DFT results

With PET-OMat-S (machine-learned potential), we obtain for TaCuAg in P4/nmm a ΔH_f of 0.07 eV per atom. With r2SCAN+rVV10, we obtain for PtS5Se5Ti4 in P3m1, #156 a ΔH_f of -1.25 eV per atom. With optB88-vdW, we obtain for Mo3TaTi in I4mm, #107 (remark: doubtful: it includes the strain energy of another functional's geometry) a ΔH_f of -0.16 eV per atom. With PBEsol, we obtain for BSiAsN4 in R3 a ΔH_f of -0.48 eV per atom. With PBEsol, we obtain for Mo2Ga in I4/mmm a ΔH_f of -0.10 eV per atom. With PBEsol, we obtain for BePbS2 in Pmc2_1, #26 a ΔH_f of -0.67 eV per atom. Calculations on CsNa2P in R-3m, #166 with r²SCAN yield a ΔH_f of -0.39 eV per atom. With PBEsol, we obtain for Hg2MnS2Se2Zn in P1, #1 a ΔH_f of -0.37 eV per atom. Calculations on ordered In0.5Al0.5Zn in P4/mmm, #123 with r²SCAN yield a ΔH_f of 0.12 eV per atom. Calculations on Ge2Nb3Sn in P3m1, #156 with PBEsol yield a ΔH_f of 0.41 eV per atom. Calculations on Pd6Pt2Zr in Immm, #71 with r²SCAN yield a ΔH_f of -0.48 eV per atom. Calculations on YCuAg in C2/m with r2SCAN+rVV10 yield a ΔH_f of -0.28 eV per atom. Calculations on BeCd2ZnS4 in R3m with PBEsol yield a ΔH_f of -0.71 eV per atom. Calculations on Al2LaNi in Cmcm, #63 with BEEF-vdW yield a ΔH_f of -0.58 eV per atom. With PET-OMat-S (machine-learned potential), we obtain for AlHfZr in P6_3/mmc, #194 a ΔH_f of -0.31 eV per atom. With optB86b-vdW, we obtain for Ca2SeSrTe2 in C2/m, #12 (remark: doubtful: it includes the strain energy of another functional's geometry) a ΔH_f of -1.85 eV per atom.